Calculated properties

With SevenNet-l3i5 (machine-learned potential), we obtain for trigonal GaAl2B3N6 (P3m1, #156) an elastic constant C44 of 94.22 GPa, a Poisson's ratio (Hill average) of 0.364, a Vickers hardness (empirical estimate) of 10.06 GPa, a longitudinal speed of sound in a polycrystal of 8.914 km/s, a transverse speed of sound in a polycrystal of 4.119 km/s and an elastic Debye temperature of 677.9 K.